At the r2SCAN meta-GGA level, a neutral Al_Mg center (4-fold site) in ordered MgGa0.5Al1.5O4 [R3m, #160] (simulation box of 56 atoms) shows an average displacement of first-nearest-neighbor atoms away from the defect site of -0.133 Å and a maximum displacement of a host atom from its unrelaxed position of 0.150 Å.
At the r2SCAN+rVV10 level, a neutral vanadium-on-tellurium antisite defect (site 1 of 4) in Mo3VTe8 [P-6m2, #187] (36 atoms per supercell, pure elements as reference) shows a formation enthalpy of 2.78 eV.
At the HSE06 hybrid DFT level, Ag5F4Br [I4/m, #87] shows a cell volume per atom of 17.2 A^3/atom.
At the rSCAN level, a Cr_Ti center in TiS3 [P21/m, #11] (1/8 substitution) shows a total spin moment per cell of 2 Bohr magnetons and a maximum local spin moment of 2.487 Bohr magnetons.
At the PET-OMat-S (machine-learned potential) level, V12GeAs3 [Fm-3, #202] shows a heat of formation of -0.41 eV per atom.
At the GGA-PBEsol level, a Nb6Cu7(10-11) slab [R-3m, #166] (film thickness 12.6 Å) shows a vacuum work function of 4.06 eV.
At the r2SCAN meta-GGA level, a Ca_Ba center in Ba2CdWO6 [I4/m, #87] (1/6 substitution) shows a computed widest gap in the density of states around E_F of 3.545 eV and a computed E_gap (HOMO-LUMO) of 3.545 eV.
According to HSE06 hybrid DFT, a neutral Si_Ti center in HfTiMoSi6 [P2, #3] (simulation box of 36 atoms) has a density of electronic states g(E) within roughly 0.4 eV on either side of the Fermi level of 0.248 states/eV per atom.